DFT results

crystal & space group & case & theory & remark & ionization potential [eV] \\
\hline
Bi2AsSbSe3Te3 & - & sheet & DFT-r2SCAN & doubtful & 5.72 \\
ordered In0.5Ga0.5P0.5Sb0.5 (11-20) & No. 156 & 8.4 Å thick film & DFT (LDA) & - & 5.13 \\
In3PAsSb (11-20) & No. 156 & 8.7 Å thick film & HSEsol & - & 5.31 \\
ordered Mg0.5Zn0.5S0.5Se0.5 (11-20) & No. 156 & 10.1 Å thick film & HSE06@PBE & - & 6.74 \\